NiAuIn4 [P4/mmm], (101) surface, 7.3 Å film
functional: HSE12
remark: doubtful: it includes the strain energy of another functional's geometry
surface formation energy: 0.82 J m⁻²